DFT results

Q: What does DFT-r2SCAN give for Co1 Fe1 Ir1 V1 (Pmmm, no. 47)?
A: The Ir-site V$_{zz}$ is -11.0 ×10²¹ V/m² and the iridium electric field gradient (EFG) asymmetry parameter is 0.04.

Q: What does r2SCAN+SOC give for electrons as charge carriers in B2 Ni1 Ta1 (Pnma, no. 62) (remark: The undoped crystal's own electrons and holes change the coefficient by 10 μV/K or more up to 10²¹ per cm³ at 300 K, up to 10²¹ at 600 K and up to 10²¹ at 900 K, and the second set's often at heavier doping and lower temperature too. Those values, of which some even have their sign reversed, hang on the overlap, and on giving electrons and holes the same relaxation time. r2SCAN can close a real gap. HSE06 gives these bands no gap)?
A: The 600 K Seebeck coefficient when doped to 1e+20 carriers per cubic centimeter is 2 μV/K and the 600 K Seebeck coefficient when doped to 1e+21 carriers per cubic centimeter is -1 μV/K.

Q: What does DFT-r2SCAN give for SrIrPtGe2 (P4/nmm)?
A: The Ir-site V$_{zz}$ is 8.17 ×10²¹ V/m² and the iridium electric field gradient (EFG) asymmetry parameter is 0.00.

Q: What does r2SCAN+SOC give for B1 Co3 Mn1 Y1 (P6/mmm, no. 191)?
A: The orbital moment of Mn for c-axis magnetisation is 0.009 μB and the orbital moment per Mn atom (M ∥ a) is 0.014 μB.